At the r²SCAN shifted to the HSE06 gap level, Ag2 K2 S4 U1 (C2/m) shows a refractive index at long wavelengths of 2.23, an electronic permittivity of 4.96, a refractive index at 589 nm of 2.34, a birefringence at long wavelengths of 0.178, a birefringence at 589 nm of 0.254 and an onset of direct absorption at 1 per μm of 2.71 eV.